DFT results

| formula | space group | theory | result |
|---|---|---|---|
| CaBi2HfO6 | P-6m2 | mBEEF | median energy of the optical transitions 5.976 eV |
| In2PSb | P-4m2 | GGA-PBEsol | formation energy 0.11 eV/atom |